Simulation summary

[PBEsol+DMFT] L12 CrPt3 in Pm-3m: largest lasting moment of a d shell in the paramagnet = 3.361 μB, largest instantaneous moment of a d shell = 3.643 μB